Calculated properties

At the GGA-PBEsol level, Ba2TiSnO6 (P4/mmm, tetragonal) (+2% strain applied along the [100] axis) shows an electron effective mass of 0.39 m_e. At the GGA-PBEsol level, hcp Ta shows a density of states within about 0.2 eV of the Fermi energy of 1.234 states/eV per atom and a mean Fermi speed of 5.168 10⁵ m/s.